{"formula": "monoclinic CdPb3S4", "sg": "C2/m", "xc": "HSE06", "energy of formation [eV/atom]": -0.58}